Formula & Symmetry & Method & Plasma frequency [eV] & Rms Fermi velocity [×10⁵ m/s] & Resistivity times mean free path [×10⁻¹⁶ Ω m²] & Lowest plasma frequency [eV] & Highest plasma frequency [eV] & Resistivity times mean free path along best axis [×10⁻¹⁶ Ω m²] \\
\hline
Cu$_{8}$Ga intermetallic & I4/mmm & r²SCAN & 8.04 & 10.1 & 7.93 & 7.90 & 8.33 & 7.30 \\
CaCu$_{2}$In intermetallic & Pnma & r²SCAN & 3.56 & 5.84 & 24.3 & 3.24 & 4.06 & 20.0 \\
Y2AuAl6Si4 & R-3m & r²SCAN & 4.07 & 7.60 & 23.5 & 1.26 & 4.91 & 16.2 \\
CaMg4Ag5 & P4/mmm & r²SCAN & 6.97 & 10.2 & 11.0 & 6.47 & 7.21 & 10.3 \\
Sc2CuGa3 & Pmm2 & r²SCAN & 4.52 & 4.69 & 12.7 & 3.96 & 5.45 & 9.07 \\
NiAg2Zn5 & I4/mmm & r²SCAN & 7.45 & 9.96 & 9.23 & 6.67 & 7.80 & 8.52 \\
NbRh$_{4}$Pt$_{2}$ intermetallic & P1 & r²SCAN & 2.48 & 1.72 & 15.7 & 2.26 & 2.69 & 13.6 \\
La2FeRh3As4 & P-4m2 & r²SCAN & 2.09 & 2.78 & 36.6 & 1.05 & 2.45 & 28.3 \\
TmCuPb & P63mc & r²SCAN & 2.18 & 5.80 & 65.4 & 1.47 & 2.46 & 53.2 \\
cobalt titanium sulfide CoTi$_{4}$S$_{8}$ & C2/m & r²SCAN & 2.05 & 3.06 & 37.3 & 1.24 & 2.35 & 28.9 \\
La$_{2}$IrZn intermetallic & Amm2 & r²SCAN & 3.59 & 4.32 & 17.4 & 3.14 & 3.84 & 15.5 \\
Sr2Pd3Al5 & Ibam & r²SCAN & 3.34 & 4.46 & 21.1 & 2.84 & 3.76 & 16.9 \\
copper titanium antimonide Cu$_{2}$TiSb & P4/mmm & r²SCAN & 4.32 & 5.08 & 13.9 & 3.64 & 4.62 & 12.0 \\
cobalt gallium germanide CoGaGe & Pnma & r²SCAN & 3.41 & 3.21 & 14.8 & 2.93 & 3.70 & 11.9 \\
BiGeTe$_{3}$ & P2$_{1}$/m & r²SCAN+rVV10 & 2.74 & 5.53 & 38.1 & 1.22 & 3.48 & 23.3 \\
palladium gallium phosphide Pd$_{6}$Ga$_{2}$P & P$\bar{6}$2m & r²SCAN & 4.60 & 5.89 & 14.4 & 4.13 & 5.43 & 10.6 \\